Computed values

According to DFT-r2SCAN, Au₇Ta₆C₄ (space group R3̄m) has a G of 75 GPa and a Young's modulus of elasticity of 200 GPa.
According to DFT-r2SCAN, VUTlO₆ (space group P2₁/c) has a G of 18 GPa and a Young's modulus of elasticity of 48 GPa.
At the r2SCAN+rVV10 level, Sc₃CsS₅ (space group P2₁/m) shows a G of 31 GPa and a Young's modulus of elasticity of 76 GPa.
According to DFT-r2SCAN, GaZn₂CuTe₄ (space group I4̄) has a G of 27 GPa and a Young's modulus of elasticity of 68 GPa.
At the r2SCAN+rVV10 level, La7C54 (space group P-31m) shows a G of 101 GPa and a Young's modulus of elasticity of 249 GPa.
At the r2SCAN+rVV10 level, Cd14SnTe16 (space group I-42m) shows a G of 10 GPa and a Young's modulus of elasticity of 27 GPa.
According to DFT-r2SCAN, Ti₄K₂Cs₁₆O₁₇ (space group P1̄) has a G of 9 GPa and a Young's modulus of elasticity of 23 GPa.
According to r2SCAN+rVV10, ordered Ge₀.₂₅Si₀.₇₅C (space group Pmn2₁) has a G of 191 GPa and a Young's modulus of elasticity of 444 GPa.
At the DFT-r2SCAN level, Ag₂CsI₃ (space group Pnma) shows a G of 5 GPa and a Young's modulus of elasticity of 12 GPa.
According to DFT-r2SCAN, Ge11Si5O32 (space group P-4) has a G of 23 GPa and a Young's modulus of elasticity of 54 GPa.
According to DFT-r2SCAN, Be₂Ta₃Si (space group Fddd) has a G of 145 GPa and a Young's modulus of elasticity of 354 GPa.
According to r2SCAN+U+rVV10, CuGd₂TlO₄ (space group P3̄m1) has a G of 34 GPa and a Young's modulus of elasticity of 91 GPa.
According to DFT-r2SCAN, CuGdGe₂₄Si₃₂P₅H (space group P1) has a G of 58 GPa and a Young's modulus of elasticity of 140 GPa.
At the DFT-r2SCAN level, As₂O₅ (space group C2/c) shows a G of 63 GPa and a Young's modulus of elasticity of 159 GPa.
At the r2SCAN+rVV10 level, GaRhBa₂ (space group R3m) shows a G of 4 GPa and a Young's modulus of elasticity of 12 GPa.
At the DFT-r2SCAN level, Na3LiMo6Se8 (space group P1) shows a G of 25 GPa and a Young's modulus of elasticity of 63 GPa.
According to DFT-r2SCAN, TaSc₂C₃ (space group P3̄m1) has a G of 137 GPa and a Young's modulus of elasticity of 337 GPa.
At the DFT-r2SCAN level, CrMoNb₃SiB₂ (space group Fmm2) shows a G of 164 GPa and a Young's modulus of elasticity of 405 GPa.
At the r2SCAN+U level, Cu6PtO8 (space group P-1) shows a G of 50 GPa and a Young's modulus of elasticity of 133 GPa.
At the r2SCAN+rVV10 level, AlMg₃LiTeSe₄ (space group R3̄m) shows a G of 22 GPa and a Young's modulus of elasticity of 56 GPa.
According to DFT-r2SCAN, Ge3Ir2S3 (space group R-3) has a G of 86 GPa and a Young's modulus of elasticity of 211 GPa.
According to DFT-r2SCAN, Nb₁₂KC₈Se₈ (space group P3̄m1) has a G of 35 GPa and a Young's modulus of elasticity of 88 GPa.
At the DFT-r2SCAN level, Ga₇Ag₆O₁₄ (space group R3̄) shows a G of 42 GPa and a Young's modulus of elasticity of 115 GPa.
At the DFT-r2SCAN level, Ni₁₂Hf₂P₇ (space group P6̄) shows a G of 79 GPa and a Young's modulus of elasticity of 210 GPa.